BaBAsS4 (Pnma)
functional: r2SCAN+rVV10 shifted to the HSE06 gap
refractive index at 589 nm (along a): 2.22
refractive index at 589 nm (along b): 2.66
refractive index at 589 nm (along c): 2.45

Ca2PdCu4Ga3 (P-4m2)
functional: r2SCAN
volume: 17.3 Å³ per atom

Ba2Rh3PdSn4 (P-4m2)
functional: r2SCAN
unscreened plasma energy of free electrons: 3.76 eV
least unscreened plasma energy over polarisations: 2.04 eV
lowest plasmon: 11.28 eV
plasmonic quality −ε1/ε2 at 633 nm: 0.61
sunlight absorbed by an opaque piece: 39 %
daylight through a 10 nm film: 43 %

Sc2NiAs (Amm2)
functional: r2SCAN
states at the Fermi level per eV per atom of its element (Sc 3d): 0.58
states at the Fermi level per eV per atom of its element (Ni 3d): 0.27
states at the Fermi level per eV per atom of its element (As 4s): 0.005
states at the Fermi level per eV per atom of its element (As 4p): 0.055

Cs2Co3RhF12 (C2/m)
functional: r2SCAN+U
electrons per atom (filled shells, Cs 5p): 6.0
band centre from the Fermi level (filled shells, Cs 5p): -6.99 eV
electrons per atom (filled shells, Co 3d): 7.0
band centre from the Fermi level (filled shells, Co 3d): -3.45 eV
electrons per atom (filled shells, Rh 4d): 7.0
band centre from the Fermi level (filled shells, Rh 4d): -2.14 eV

AcInPuO6 (P-31c)
functional: r2SCAN
formation energy: -2.71 eV per atom

CaFe2I8 (C2/m)
functional: HSE06
sizes of the largest moments within atomic spheres (Fe): 3.86 μB
sizes of the largest moments within atomic spheres (I): 0.15 μB

Ba2ZnIn4Ga3 (P-4m2)
functional: r2SCAN
nearest neighbours (In–Ga): 2.73 Å
nearest neighbours (Zn–In): 2.78 Å
nearest neighbours (Ba–In): 3.64 Å